Computed values

Crystal  Symmetry  Theory  Mean distance from the Cl site to its 10 nearest neighbours [Å]
C$_4$H$_4$Cl$_2$HgN$_2$  C2/c, no. 15  r2SCAN+D3(BJ)  3.002